Computed values

With LDA, we obtain for Ga3ScO6 (#146) a computed E_gap of 3.21 eV.

Calculations on SnGeSTe (#160) with PBEsol yield an a-axis lattice constant of 4.112 Å and a c-axis lattice parameter of 20.52 Å.

With PBEsol, we obtain for SnSiGe2 (11-20) (#160) (8.2 Å slab, dangling bonds saturated with H) a VBM depth below vacuum of 4.52 eV.

Calculations on Hf2CN (#123) with WC yield a N(E) within ~0.4 eV of E_F of 0.213 states/eV per atom and a mixing enthalpy with respect to Fm-3m HfN and Fm-3m HfC of -64.10 meV/atom.

With PET-OMat-S (machine-learned potential), we obtain for Al5In2 (#12) a cell volume per atom of 20.3 Å^3/atom.

Calculations on GeSn3PO7 (P1) (close pair) with PBEsol yield a computed energy gap between occupied and unoccupied states of 0.000 eV.

With PBEsol, we obtain for a thin (100)-oriented layer of Al2Ga2P3Cl3 (with a thickness of about 10 Å, orientation given in the ordered crystal's own axes) a computed minimum vertical band gap of 1.494 eV.

In the lab, bulk Na3Sb (α, P63/mmc) shows a band gap of 1.1 eV. Calculations on Na3As-type Na3Sb (0001) (19.1 Å thick film) with HSE06@PBE yield a computed minimum vertical band gap of 1.067 eV.

Calculations on K2AlInTe4 (I-42m) with PBEsol yield a m_h* (harmonic average over directions) of 0.593 m_0, a Hill shear modulus of 12.28 GPa, a Young's modulus E in the Hill approximation of 30.57 GPa, a highest Γ-point phonon frequency of the simulation cell of 296.6 cm⁻¹, a mixing enthalpy with respect to I4/mcm KInTe2 and I4/mcm KAlTe2 of 2.679 meV/atom and a ν_VRH of 0.245.

With PBE, we obtain for vanadium-site Ti in Mo3VN4 (#164) (1 of 4 replaced) (remark: doubtful: it includes the strain energy of another functional's geometry) a substitution energy of -1.01 eV.

Calculations on SnBa2 (010) (#62) (11.1 Å thick film) with PBE+D3(BJ) (remark: doubtful: it includes the strain energy of another functional's geometry) yield a surface energy γ of 0.60 J m⁻².

With PBEsol, we obtain for Ge8CoSi23 (#121) (remark: doubtful: the moment doesn't fit the electron count, so bands are partly filled on this k-mesh) a maximum spin magnetic moment on a single atom of 0.293 μ_B.

With PBE, we obtain for the (11-20) surface of CdSiN2 (R3m) (6.3 Å film) a surface energy γ of 0.35 J m⁻².

With r2SCAN, we obtain for S-site I (next to 1 Cd and 3 Hg) in HgCdS2 (#160) (1 of 14 replaced) a computed largest E_g near the Fermi energy of 0.603 eV and a computed energy gap between occupied and unoccupied states of 0.000 eV.

With r2SCAN, we obtain for the (111) surface of CuRu3 (Pm-3m) (8.6 Å film) a N(E) within ~0.2 eV of E_F of 0.985 states/eV per atom, a spin polarization ratio near the Fermi energy of 19.37 % and a maximum spin magnetic moment on a single atom of 0.836 μ_B.

Calculations on Sn2S3Te (#46) with r2SCAN (remark: doubtful: the average over energy may be far from the value at the Fermi level itself, and can even change the other way) yield a N(E) within ~0.4 eV of E_F of 0.124 states/eV per atom.